Q: What does SevenNet-0 (machine-learned potential) give for orthorhombic GeSiO₄ [Cmmm] ([010], [100] shear strain component = +3%)?
A: The E(ε) − E(0) is 1.950 meV/atom and the τ_shear is 2.366 GPa.

Q: What does PBE give for Na3HfF8 [Cmcm]?
A: The formation enthalpy is -2.9 eV/atom.

Q: What does PBEsol give for hexagonal Bi₃Ni₄Sb [P6̄m2] (-1.5% [11̄00] uniaxial strain)?
A: The computed band gap is 0.0 eV.

Task: estimate the SevenNet-0+D3(BJ) (machine-learned potential) result for 1T-tin diselenide [P3̄m1] (-1.5% [11̄00] uniaxial strain) (remark: without LO-TO splitting).
Answer: top zone-centre optical mode 198 cm-1

Task: estimate the PBEsol result for trigonal tellurium (-1.5% [112̄0] uniaxial strain).
Answer: lowest optical phonon frequency at Γ (imaginary shown as negative) 78.37 cm-1

Task: estimate the PBE result for rhombohedral HgCdS₂ [R3m].
Answer: lowest optical phonon frequency at Γ (imaginary shown as negative) 31.64 cm-1

Q: What does LAK give for orthorhombic Hf₂FeKO₆ [Amm2] (remark: not the ground state; doubtful: it includes the strain energy of another functional's geometry)?
A: The formation enthalpy is -2.9 eV/atom.

Task: estimate the r2SCAN result for monoclinic Ga₄SnSe₇ [Pc] (+0.5% [001] uniaxial strain).
Answer: E(ε) − E(0) 0.073 meV/atom and stress along the uniaxial loading direction (positive for tension) 0.259 GPa

Task: estimate the PBE result for La2NiCdSb4 [P-4m2] (remark: doubtful).
Answer: density of states within about 0.2 eV of the Fermi energy 0.371 states/eV per atom

Task: estimate the PBEsol result for orthorhombic GaInSbAs [I2₁2₁2₁].
Answer: calculated density 5.608 g/cc, nearest-neighbor distance averaged over all atoms 2.567 angstrom, lattice parameter a 6.078 angstrom, b-axis length 6.086 angstrom, c-axis length 12.21 angstrom and average nearest-neighbor distance at the 4-coordinate Sb site 2.723 angstrom

Q: What does PBEsol give for trigonal TaWS₂Se₂ [P3m1] (in the unit cell of WVS₂Se₂)?
A: The computed band gap is 0.0 eV.

Task: estimate the RPBE result for an ultrathin sheet of indium monosulfide.
Answer: electron affinity 3.6 eV

Task: estimate the PET-OMat-S (machine-learned potential) result for ZrNb7N8 [P2/m].
Answer: compression modulus 277 GPa

Task: estimate the PET-OMat-S (machine-learned potential) result for tetragonal AlCuCo [I4mm] (remark: without LO-TO splitting).
Answer: top zone-centre optical mode 312 cm-1

Q: What does rev-vdW-DF2 give for orthorhombic MoTeO₆ [Pmn2₁]?
A: The average volume per atom is 12 Å³/atom.

Q: What does LDA give for Sn3GeO4 [Cm] (remark: doubtful: the cell's symmetry or starting geometry may have kept it from a lower structure)?
A: The computed band gap is 1.2 eV.